HfGe (Fm-3m) by r²SCAN+SOC => density of states within about 0.2 eV of the Fermi level 0.213 states/eV per atom, mean Fermi velocity 4.722 10⁵ m/s
MgAuZn2 (I4/mmm), (100) surface, 10.1 Å film by DFT-PBEsol => density of states within about 0.2 eV of the Fermi level 0.345 states/eV per atom
Ti4CuGa5 (P4/m), (110) surface, 8.8 Å film by DFT-PBEsol => density of states within about 0.2 eV of the Fermi level 0.951 states/eV per atom
(10-11) Mo6Cr7 surface (R-3m), 8.2 Å thick film by HISS => density of states within about 0.2 eV of the Fermi level 0.553 states/eV per atom
LuCd, (110) film, about 13 Å thick, with Pd for the outermost Cd by HISS+SOC => density of states within about 0.2 eV of the Fermi level 0.465 states/eV per atom
(10-10) TiPdIn surface (P6_3/mmc), 4.0 Å thick film by DFT (r2SCAN) => density of states within about 0.2 eV of the Fermi level 1.314 states/eV per atom
TiPdNiAu, (100) film, about 8 Å thick by hybrid DFT (HSE06) => density of states within about 0.2 eV of the Fermi level 0.563 states/eV per atom
NiAl2, (100) slab, approx. thickness: 13 Å, orientation: {111} (parent cubic basis) by DFT-PBEsol (remark: doubtful) => density of states within about 0.2 eV of the Fermi level 0.549 states/eV per atom
Ag3Cu, (110) slab, t_film ≈ 8 Å, surface ∥ parent {100}_cubic, outermost Ag → Cd by N12 (remark: doubtful) => density of states within about 0.2 eV of the Fermi level 0.265 states/eV per atom
Pd6AuSb2 (C2/m) by mBEEF => density of states within about 0.2 eV of the Fermi level 0.432 states/eV per atom
V2Co2Zn (P4/mbm), (100) surface, 10.1 Å film by DFT (LDA) => density of states within about 0.2 eV of the Fermi level 1.117 states/eV per atom, spin polarisation near the Fermi level 14.38 %, largest spin moment on one atom 1.313 μB
(110) Ba4Mg3Ag surface (P4/mmm), 5.9 Å thick film by hybrid DFT (HSE06) => density of states within about 0.2 eV of the Fermi level 0.848 states/eV per atom
(10-11) PtCu6 surface (R-3m), 6.9 Å thick film by DFT-PBEsol => density of states within about 0.2 eV of the Fermi level 0.323 states/eV per atom
Mg2AuAg (Fm-3m) by HISS => density of states within about 0.2 eV of the Fermi level 0.231 states/eV per atom, mean Fermi velocity 14.89 10⁵ m/s
Rh5AgIn4 (P4/mmm), (101) surface, 9.4 Å film by hybrid DFT (HSE06) => density of states within about 0.2 eV of the Fermi level 0.329 states/eV per atom
MgAg2Cu (I4/mmm), (100) surface, 6.0 Å film by TM => density of states within about 0.2 eV of the Fermi level 0.343 states/eV per atom